First-principles data

transition-state theory on optB88-vdW//r2SCAN+rVV10 predicts that the reaction Ru(tmm)(CO)3 → Ru(tmm)(CO)2* + CO (Ru(tmm)(CO)3 = tricarbonyl(trimethylenemethane)ruthenium) at a full inhibitor layer of HCOOH (bound by HCOOH + OH* → CHO2* + H2O; 1.4 per nm²) on methylated amorphous SiO2 as a model for SiOCH, with 2.8 Si–CH3 nm⁻² and 1.4 OH nm⁻² (1.45 nm² supercell, gas pressure 10 Pa) (remark: not checked against measurements; one patch of a glass that a learned potential made; the slab may have a lower form; with estimated vibrations) has an Arrhenius activation energy of the gaseous product's desorption step, 250 °C of 0.28 eV and a log10[k_des(product) (s⁻¹)] at 250 °C of 11.3.